DFT results

| formula | space group | functional | remark | E_f [eV per atom] |
|---|---|---|---|---|
| Ag2HgGeS2Te2 | Fmm2 | PBEsol | - | -0.12 |
| BaGa2Ge2 | I4/mmm | PET-OMat-S (machine-learned potential) | - | -0.34 |
| PdCu2 | P-3m1 | r2SCAN | - | -0.05 |
| GaAl2NP2 | P3m1 | PET-OMAD-S (machine-learned potential) | - | -0.48 |
| Sc3Hf2AlRh6 | Immm | SevenNet-l3i5 (machine-learned potential) | doubtful: it relaxed to a cell whose proportions differ from the given one's by over 8% | -1.01 |
| NbPt2 | Cmcm | HSE06 | - | -0.85 |
| TiMoRu3Ir3 | P4mm | revTPSS | - | -0.32 |
| IrCu | P4mm | r2SCAN | - | 0.13 |
| Pt2SO | Fmmm | LDA | doubtful: it includes the strain energy of another functional's geometry | -0.44 |
| TaNi2 | Fd-3m | HSE06 | - | -0.06 |
| AuAg2Sn | P4/mmm | LDA | - | -0.06 |
| CaAl2Ge2O8 | P-3 | PBEsol | - | -2.48 |
| Ga3Al3P2Sb4 | P3m1 | PET-MAD-S 1.6 (machine-learned potential) | - | -0.29 |
| PbH2CdO2Cl2 | P3m1 | TPSS | - | -1.07 |
| Mg2Cd2HgTe5 | Imm2 | PBEsol+D3 | - | -0.41 |
| La3SnO | Pm-3m | AM05 | - | -1.58 |
| PbTiF6 | Fm-3m | HSE06 | - | -3.20 |
| C9Si | R3m | r2SCAN | - | 0.29 |
| Ga3AlAs3Sb | Amm2 | HSE06 | - | -0.42 |
| RuNiIr | I4mm | r2SCAN | - | 0.08 |
| Ba3SrAg4Se6 | Cm | LDA | doubtful: it includes the strain energy of another functional's geometry | -1.19 |
| BaCa3S4 | Cmmm | r2SCAN+rVV10 | - | -2.47 |
| La2Ti2SiO9 | C2/m | r2SCAN+D3(BJ)-ATM | - | -3.56 |
| Na2ZnSnTe4 | I-4 | PBEsol | - | -0.47 |